Simulation summary

ordered In₀.₄Al₀.₆P₀.₈As₀.₂ (R3m, No. 160) by PBEsol -> electron effective mass m* 0.35 m_e
Al2GaB3N3P3 (P31m), (10-10) surface, 14.3 Å film by r²SCAN -> EA 3.39 eV
In₂Ga₂P₃Bi (Cm, No. 8) by PBEsol -> calculated energy gap 0.00 eV
Ru₂CoNi(110) (Pmmm, No. 47), 6.3 Å slab by r²SCAN -> N(E) within ~0.2 eV of E_F 1.048 states/eV per atom, spin polarization ratio near the Fermi energy 12.01 %, highest spin magnetic moment among all atomic sites 1.786 μB